Calculated properties

We ran ωB97M-V//ωB97X-D3(BJ) on gaseous WOCl2⁻ (anion of: dichlorooxotungsten) and found that its lowest-energy spin multiplicity is 2.